Calculated properties

Compound & Case & Theory & Remark & 0/-1 CTL relative to the In$_{0.5}$Ga$_{0.5}$As VBM [eV] \\
\hline
As DB (AsGaIn back-bonded) near Al$_2$O$_3$/In$_{0.5}$Ga$_{0.5}$As(001) with As termination & 0.9 Å below the upper Al$_2$O$_3$/As-terminated In$_{0.5}$Ga$_{0.5}$As(001) interface (interface 1), in the In$_{0.5}$Ga$_{0.5}$As & TASK & one site in one model; the carrier is trapped on other atoms nearby; the same calculation in HSE06 failed its lab check on Si and SiC & 0.04 \\